compound & space group & case & method & remark & result \\
\hline
isolated HfO$_{2}$(010) slab of 4 cation layers cleaved from the bulk polar orthorhombic Pmn21 phase & - & bare slab, Miller indices for a 3.4 × 5.1 × 3.8 Å cell & r2SCAN+rVV10 & not checked against measurements & bulk-normalized polar displacement at the slab center (component along the bulk polarization) 91 %; magnitude of the in-plane relative cation–anion displacement in the middle of the slab 0.285 Å; out-of-plane polar displacement of cations relative to anions at the film centre (magnitude) 0.000 Å \\
dissociation of adsorbed Cp into adsorbed cyclo[CCHCHCHCH] and an adsorbed H atom on Ru(0001) & - & - & rev-vdW-DF2 & this method missed its lab check & E$_{a}$ from the adsorbed reactant 0.89 eV \\
amorphous Al$_{2}$O$_{3}$ with a surface OH density of 7.2 nm⁻² & - & surface Al atom (bonded to 5 O, and to N of the adsorbate; 1.9 Å below the adsorbate-free surface's top heavy atom) beside reacted Al(NMe2)3 (turned into C6H19AlN3 (with H from the slab, on Al and O)), surface coverage 0.90 nm⁻² & HSE06 ΔSCF on r2SCAN+rVV10 geometries & its lab check passed, but had no case like this; one small patch, and a learned potential made the glass; the surface is metastable, as it has a lower form; its calibration, in a metal, may not carry over; other products may be lower & Al 2p3/2 core ionization energy (relative to the vacuum level of the surface with no adsorbate, calibrated using one experimental peak) 79.59 eV \\
H$_{2}$S/a-SiO$_{2}$ (dried surface, strained exposed Si, 1.4 free OH nm⁻²) & - & adsorbed without dissociation, 0.69/nm² & r2SCAN+rVV10 & one small patch, and a learned potential made the glass; the surface is metastable, as it has a lower form & energy cost of deforming the surface to its adsorbed geometry 0.60 eV; distortion energy of the adsorbate, E$_{dist}$,ads 0.00 eV; interaction energy of the deformed adsorbate and surface -1.10 eV; non-local dispersion part of the adsorption energy -0.13 eV; change in vibrational zero-point energy (ZPE) due to adsorption 0.10 eV; highest harmonic ν̃ of the adsorbate 2694 cm-1 \\
cubic iridium & No. 225 & unsupported 0.68-nm-thick nanosheet with (110) faces, made, 5 atomic layers thick, top surface covered by an ordered oxygen overlayer at 9.5 atoms nm⁻², T = 300 K, current ∥ [001] & PBEsol + non-self-consistent spin-orbit coupling on rescaled r2SCAN geometries & not checked against measurements & G$_{ball}$/W 6.94 G₀/nm; area-specific ballistic conductance G$_{bal}$/A 0.793 ×10¹⁵ S/m²; ballistic G/A as a fraction of the bulk value 0.407; σ/σ$_{bulk}$ in the constant relaxation time approximation with τ = τ$_{bulk}$ 0.149 \\
monoclinic IGZO & No. 10 & W-O pair ($\mathrm{W_{In}}$–$\mathrm{O_{i}}$), Ga and Zn ordered in rows, charge +1, on the In site with 6 O at 2.17 to 2.23 Å, atom: W with 7 O at 1.82 to 2.18 Å, part of the defect & r2SCAN ΔSCF & such values missed their lab check, which had only other elements; less sure, as charge may have moved towards the hole & W 4f BE shift referenced to the tungsten-on-gallium defect with charge +3 -1.27 eV; final-state component of the W 4f CLS (vs. W_Ga with q = +3) 0.00 eV \\
perovskite SrTiO3 with 1 Mg for Ti and 2 Nb for Ti in 4 formula units & - & lowest arrangement found, stress-free, space group P1, pseudocubic axes a ≤ b ≤ c, single domain at 0 K and fixed strain & r2SCAN+rVV10 with PBEsol's Born charges and ε∞ & this method missed its lab check; a very soft mode makes the permittivity uncertain along one axis; functionals disagree on how polar it is; the cell is polar, so this may be a frozen ferroelectric's response; omits the quantum motion that keeps real SrTiO3 non-polar & mean static dielectric constant ε$_{0}$ 142; static dielectric constant along a 266; zero-frequency dielectric constant for E ∥ b 82.9; static relative permittivity along the c axis 76.3 \\
cubic carbon & No. 227 & glide on (111) with slip vector 1/6[11$\bar{2}$], glide set, ε$_{⊥}$ = +3% (tension positive), work against the corresponding fixed normal stress included & r2SCAN meta-GGA & - & modulus of the Burgers vector for this slip 1.453 Å \\
cubic boron phosphide & No. 216 & vacancy Frank partial, 1/3⟨111⟩ partial dislocation, line along ⟨110⟩, fault in the (111) plane, core configuration of lowest energy found, periodic dipoles with 13 Å between cores & r2SCAN meta-GGA & not checked against measurements & minimum bond angle at the B core 89 deg; θ$_{max}$ at the B core 144 deg; min. ΔV$_{Voronoi}$/V$_{bulk}$, B core -9.3 %; maximum Voronoi volumetric strain of an atom at the B core, relative to bulk 21.6 % \\
wurtzite GaN with La on 33.3% of the cation sites & - & (0001) film at -3% biaxial strain, one quasi-random Ga32La16N48 cell & r2SCAN meta-GGA & not checked against measurements & basal-plane static dielectric constant at fixed strain 17.25; static k value along c at fixed strain 20.25 \\
Cu & Fm-3m & coherent twin boundary on (111) & r2SCAN meta-GGA & rough & normal displacement across the fault (positive for expansion) 0.01 Å \\
amorphous In-Ga-Zn oxide (In:Ga:Zn = 1:4:1) & - & O atom (neighbours Ga at 1.85 Å (which has 5 O), Ga at 2.03 Å (4 O), Zn at 2.04 Å (5 O), In at 2.15 Å (6 O); 2.8 Å from the defect) at an O vacancy (charge +1; the missing O was bonded to 2 Ga; nearest metals Ga at 1.9 Å, Ga at 2.4 Å, Zn at 2.7 Å, Ga at 2.9 Å and Zn at 3.0 Å) & LAK on r2SCAN geometries & a learned potential made the glass; this form is never the stable one in HSE06 & atomic s spin population ρ$_{s}$ in the PAW sphere 0.008 electrons; atomic p spin population (PAW sphere) 0.049 electrons \\